- Hg0.3125Zn0.6875S0.5Te0.5/HgxCd1−xS (x = 0.0625) interface on InP(001): HSE06 + spin-orbit coupling conduction band offset of Hg0.0625Cd0.9375S with respect to Hg0.3125Zn0.6875S0.5Te0.5 -0.309 eV, valence band offset of Hg0.3125Zn0.6875S0.5Te0.5 with respect to Hg0.0625Cd0.9375S 0.974 eV, calculated bandgap of Hg0.3125Zn0.6875S0.5Te0.5 1.297 eV, calculated bandgap of Hg0.0625Cd0.9375S 1.961 eV
- hexagonal boron nitride (0001)/tin disulfide (0001) interface: r2SCAN+rVV10 with HSE06 band edges valence band offset of BN with respect to SnS2 0.83 eV, conduction band offset of BN with respect to SnS2 4.06 eV
- hexagonal boron nitride (0001) with a lanthanum dihydride (111) overlayer: r2SCAN+rVV10 shortest interatomic distance across the interface 2.81 Å, interface dipole barrier 0.45 eV
- fluorine at an interfacial interstitial position in the TiSi(111)/Si(001) contact, sheet concentration of 1.12×10¹⁴ atoms/cm²: DFT-r2SCAN (remark: another sort of site lies lower; a nearly equal site gives another shift; an idealized interface; this method failed its lab check) interstitial energy in the silicon interior with respect to the main interface site 1.95 eV, energy change on moving from the main interface site to an interstitial site in the interface 0.00 eV, energy of the dopant on an interfacial Si site with respect to the main interface site -0.39 eV, relative energy (Si site in bulk-like TiSi vs. main interface site) 2.06 eV, E(interstitial in TiSi bulk) − E(main interface site) 2.67 eV
- I-4 ZnGa2Se4(100) on R-3 La4Ti3O12(10-14): r2SCAN+rVV10 W_sep 1.11 J/m2, shortest interatomic distance across the interface 1.83 Å, interface dipole barrier 1.62 eV
- zinc(0001)/1L lead iodide: r2SCAN+rVV10 unrelaxed work of separation W_sep 0.260 J/m2, vertical distance between the monolayer and the surface 3.531 Å, WF of the contact 4.337 eV, shift of the vacuum level caused by the 2D overlayer -0.188 eV
- interface between rhenium(0001) and rutile-structured titanium dioxide (100): r2SCAN+rVV10 (remark: this method failed a lab check: a work of adhesion's change between two substrates) W_sep 1.33 J/m2, work of adhesion (capped at twice the metal surface energy) 1.33 J/m2, contact angle (CA) 126 °
- Pm-3m LaMg(110) on P213 RuSi(110): r2SCAN+rVV10 with HSE06 band edges (remark: this method failed a lab check: a barrier's change between two metals on one substrate) Schottky barrier height for electrons 0.45 eV, Schottky barrier height for holes 0.25 eV
- indium arsenide (100)/gallium antimonide (100) interface, lattice match 2: DFT-HSE06 valence band offset of InAs with respect to GaSb -0.60 eV [measured: the interface of GaSb with InAs: valence band offset 0.51 eV (GaSb's edge is the higher, 300 K, from measured broken-gap overlap plus InAs gap)]
- hexagonal zinc sulfide (10-10) [4H polytype] with an YCuS2(100) overlayer: r2SCAN+rVV10 W_sep 0.59 J/m2, shortest interatomic distance across the interface 2.33 Å, interface dipole barrier -0.03 eV
- ZnS0.3125Te0.6875/InP on InP(110): HSE06 + spin-orbit coupling (remark: this method failed a lab check: barrier for electrons) conduction band offset of InP with respect to ZnS0.3125Te0.6875 -0.536 eV
- Fd-3m MgCu2(100) on I-42d SiO2(001): r2SCAN+rVV10 with HSE06 band edges (remark: this method failed a lab check: a barrier's change between two metals on one substrate) Schottky barrier height for electrons 2.33 eV, Schottky barrier height for holes 5.50 eV
- crystalline Mo3ZrN4 gate electrode on a-HfO2, with 2 interfacial O atoms per nm²: r2SCAN with HSE06 band edges (remark: a learned potential made the glass; doubtful) Schottky barrier height for holes 3.641 eV
- aluminum arsenide (110) with a silver aluminum selenide (110) overlayer: r2SCAN+rVV10 W_sep 0.69 J/m2, shortest interatomic distance across the interface 2.39 Å, interface dipole potential step 0.10 eV
- zirconium trialuminide/cadmium selenide (000-1) metal-semiconductor junction: DFT-r2SCAN interface energy 0.41 J/m2
- boron carbide (010)/BaAgSb(10-12) interface: r2SCAN+rVV10 with HSE06 band edges valence band offset of B4C with respect to BaAgSb -1.93 eV, conduction band offset of B4C with respect to BaAgSb 1.50 eV
- Zn0.125Mg0.875S0.6875Se0.3125/ZnS0.6875Se0.0625Te0.25 interface on ZnSe(001): HSE06 + spin-orbit coupling conduction band offset of ZnS0.6875Se0.0625Te0.25 with respect to Zn0.125Mg0.875S0.6875Se0.3125 -0.223 eV, valence band offset of Zn0.125Mg0.875S0.6875Se0.3125 with respect to ZnS0.6875Se0.0625Te0.25 -1.298 eV, calculated bandgap of Zn0.125Mg0.875S0.6875Se0.3125 3.769 eV, calculated bandgap of ZnS0.6875Se0.0625Te0.25 2.248 eV
- titanium diselenide/1L tungsten diselenide: r2SCAN+rVV10 with HSE06 band edges (remark: this method failed a lab check: a barrier's change between two contacts, against spectra) Schottky barrier height for electrons 1.783 eV, Schottky barrier height for holes -0.034 eV
- germanium(100)/magnesium germanium phosphide (001) interface: DFT-HSE06 (remark: this method missed its lab check) valence band offset of Ge with respect to MgGeP2 1.22 eV, conduction band offset of Ge with respect to MgGeP2 -0.15 eV
- interface between tin(100) and ZrO2-ended barium zirconate (001): r2SCAN+rVV10 with HSE06 band edges Schottky barrier height for electrons 1.59 eV
- C49-TiSi2 on BAs(001): DFT-r2SCAN interface energy 0.59 J/m2
- gallium antimonide (110) with a nickel monoaluminide (110) overlayer: r2SCAN+rVV10 shortest interatomic distance across the interface 2.38 Å, interface dipole barrier 0.60 eV
- silver tetrafluoroaurate (112) with a nickel disilicide (111) overlayer: r2SCAN+rVV10 (remark: this method failed a lab check: work of separation) W_sep 3.13 J/m2
- Au(111) on BaF2(111) (fluorite structure): r2SCAN+rVV10 with HSE06 band edges Schottky barrier height for electrons 4.50 eV
- F-43m SiC(110) on P-4m2 Si3Ge(112) [diamond structure (110)]: r2SCAN+rVV10 with HSE06 band edges valence band offset of SiC with respect to Si3Ge -1.74 eV, conduction band offset of SiC with respect to Si3Ge -0.34 eV
- KxAg1−xNbO3 (x = 0.5)/yttrium scandate interface on GdScO3(001): a dielectric-dependent hybrid + spin-orbit coupling valence band offset of K0.5Ag0.5NbO3 with respect to YScO3 0.395 eV, calculated bandgap of K0.5Ag0.5NbO3 2.736 eV, calculated bandgap of YScO3 6.651 eV
- crystalline Zr3Mo gate electrode on a-HfSiO4, with 2 interfacial O atoms per nm²: r2SCAN with HSE06 band edges (remark: a learned potential made the glass; doubtful) Schottky barrier height for holes 5.036 eV
- vanadium nitride (100) deposited on cubic germanium telluride (100): r2SCAN+rVV10 with HSE06 band edges (remark: this method failed a lab check: a barrier's change between two metals on one substrate) Schottky barrier height for electrons 0.02 eV, Schottky barrier height for holes 0.26 eV
- zinc aluminum selenide (100) with a SrPd5(10-10) overlayer: r2SCAN+rVV10 (remark: this method failed a lab check: work of separation) W_sep 1.63 J/m2
- rhombohedral molybdenum disulfide (0001)/indium monoselenide (0001) (P-6m2) interface: r2SCAN+rVV10 with HSE06 band edges valence band offset of MoS2 with respect to InSe 0.15 eV, conduction band offset of MoS2 with respect to InSe 0.46 eV
- interface between copper(111) and potassium tantalate (110): r2SCAN+rVV10 interface distance d_int 1.72 Å
- a-La0.8Be0.2O1.4 on a gallium nitride substrate: r2SCAN with hybrid band edges (remark: a learned potential made the glass) valence band offset (hole barrier) 0.441 eV